{"compound": "Rh6Ti3Zr", "space_group": "P2_1/m, no. 11", "method": "r2SCAN", "Vzz at the Zr nucleus [×10²¹ V/m²]": -2.81, "EFG asymmetry parameter η at the Zr site": 0.14, "absolute value of the nuclear quadrupole coupling constant of zirconium [MHz]": 11.9, "Zr NQR frequency ν_NQR (highest line) [MHz]": 3.57}
{"compound": "Ca2PPd2", "space_group": "Immm, no. 71", "method": "r2SCAN", "Vzz at the Ca nucleus [×10²¹ V/m²]": 2.45, "EFG asymmetry parameter η at the Ca site": 0.38, "absolute value of the nuclear quadrupole coupling constant of calcium [MHz]": 2.41, "Ca NQR frequency ν_NQR (highest line) [MHz]": 0.510, "Vzz at the P nucleus [×10²¹ V/m²]": -2.89, "EFG asymmetry parameter η at the P site": 0.70}
{"compound": "BaRh2Si2", "space_group": "P21/c", "method": "r2SCAN", "Vzz at the Ba nucleus [×10²¹ V/m²]": -7.41, "EFG asymmetry parameter η at the Ba site": 0.80, "absolute value of the nuclear quadrupole coupling constant of barium [MHz]": 42.3, "Ba NQR frequency ν_NQR (highest line) [MHz]": 23.3}
{"compound": "CLa6O5", "space_group": "C2/m, no. 12", "method": "r2SCAN", "Vzz at the C nucleus [×10²¹ V/m²]": -0.13, "EFG asymmetry parameter η at the C site": 0.17}
{"compound": "Cl8K4LiRb3", "space_group": "C2/m, no. 12", "method": "r2SCAN+rVV10", "Vzz at the Li nucleus [×10²¹ V/m²]": 0.082, "EFG asymmetry parameter η at the Li site": 0.18, "absolute value of the nuclear quadrupole coupling constant of lithium [MHz]": 0.079, "Li NQR frequency ν_NQR (highest line) [MHz]": 0.040}
{"compound": "CaGeSn", "space_group": "P3m1, no. 156", "method": "r2SCAN", "Vzz at the Ca nucleus [×10²¹ V/m²]": 1.14, "EFG asymmetry parameter η at the Ca site": 0.00, "absolute value of the nuclear quadrupole coupling constant of calcium [MHz]": 1.12, "Ca NQR frequency ν_NQR (highest line) [MHz]": 0.240, "Vzz at the Sn nucleus [×10²¹ V/m²]": -9.69, "EFG asymmetry parameter η at the Sn site": 0.00}
{"compound": "BaFK2Sb", "space_group": "P4/mmm, no. 123", "method": "r2SCAN+rVV10", "Vzz at the F nucleus [×10²¹ V/m²]": 1.85, "EFG asymmetry parameter η at the F site": 0.00}
{"compound": "RhY5Zn4", "space_group": "P4/mmm, no. 123", "method": "r2SCAN", "Vzz at the Rh nucleus [×10²¹ V/m²]": -0.48, "EFG asymmetry parameter η at the Rh site": 0.00}
{"compound": "Ag5CrBr8", "space_group": "Cmmm", "method": "r2SCAN+U+rVV10", "Vzz at the Cr nucleus [×10²¹ V/m²]": 0.60, "EFG asymmetry parameter η at the Cr site": 0.15, "absolute value of the nuclear quadrupole coupling constant of chromium [MHz]": 2.18, "Cr NQR frequency ν_NQR (highest line) [MHz]": 1.10}
{"compound": "AuGa2InLa", "space_group": "Imm2, no. 44", "method": "r2SCAN", "Vzz at the La nucleus [×10²¹ V/m²]": 7.08, "EFG asymmetry parameter η at the La site": 0.23, "absolute value of the nuclear quadrupole coupling constant of lanthanum [MHz]": 35.3, "La NQR frequency ν_NQR (highest line) [MHz]": 7.52, "Vzz at the In nucleus [×10²¹ V/m²]": -11.1, "EFG asymmetry parameter η at the In site": 0.84}
{"compound": "Sr3Cu2Si4", "space_group": "C2/m", "method": "r2SCAN", "Vzz at the Cu nucleus [×10²¹ V/m²]": 5.57, "EFG asymmetry parameter η at the Cu site": 0.36, "absolute value of the nuclear quadrupole coupling constant of copper [MHz]": 29.6, "Cu NQR frequency ν_NQR (highest line) [MHz]": 15.1}
{"compound": "SmNi2P2", "space_group": "I4/mmm", "method": "r2SCAN", "Vzz at the Ni nucleus [×10²¹ V/m²]": 1.40, "EFG asymmetry parameter η at the Ni site": 0.00, "absolute value of the nuclear quadrupole coupling constant of nickel [MHz]": 5.48, "Ni NQR frequency ν_NQR (highest line) [MHz]": 2.74, "Vzz at the P nucleus [×10²¹ V/m²]": 6.85, "EFG asymmetry parameter η at the P site": 0.00}